Calculated properties

## Rh4In3Li2NaF24 in R-3, #148
HSE results
calculated energy band gap: 3.5 eV

## Cu49TcGe6 (0 0 1) in Pmm2, #25
RPBE results
RPBE adsorption energy of H: -0.29 eV
RPBE-calculated adsorption energy E_ads for OH: -0.51 eV
difference in adsorption energy (H minus OH) calculated with the RPBE functional: 0.22 eV

## Y2NiMnO6 in P21/c, (112) surface, on: anion
r2SCAN+U results
adsorption energy of atomic hydrogen on a surface anion: -1.88 eV

## Hg3Re3Hf5 (0 0 1) in P4/mmm, #123
r²SCAN results
H adsorption energy (r2SCAN): 0.12 eV

## NbTi3N5 in Cmcm, #63
GGA-PBEsol results
incompressibility: 265 GPa

## Pt2TiMg (1 1 0) in Fm-3m, #225
GGA-PBEsol results
specific surface energy: 1.4 J/m²

## Ir3PtPb4O14 (20-25) in R-3m, #166
GGA-PBEsol results
specific surface energy: 1.1 J/m²

## Ti2GeO6 in P42/mnm
HSE results
mean atomic volume: 10 Å³ per atom

## Be3TeSe2 in P3m1, #156
r2SCAN+rVV10 results
mean atomic volume: 19 Å³ per atom

## AlCsAs2S5 in P1, #1
r²SCAN results
incompressibility: 17 GPa

## Li2CaO2 in P-3m1
r²SCAN results
G: 75 GPa
Young's modulus: 180 GPa

## AuCu4Th (3 3 1) in F-43m, #216
r²SCAN results
specific surface energy: 1.7 J/m²